Simulation summary

r2SCAN molecular dynamics gives the recoil ejection of HfCl from the surface of amorphous HfO2 with 6.7 OH per nm², then modified (OH replaced by Cl: 1.7 per nm²) (kick along the outward normal to the group HfCl as a whole with ligands that it shared with its neighbours, which has 6 Hf-O and 1 Cl-Hf bonds to the surface and whose Hf lies 3.57 Å below the highest atom, 1.19 nm² cell at 0 K) (remark: not checked against measurements; may be off, as the trajectory didn't conserve energy well; it passes close to another atom; a learned potential made the glass; the threshold for a recoil of one of its atoms alone could be quite different) an Eth for ejection of Hf as HfCl(OH)₃ of 13.1 eV.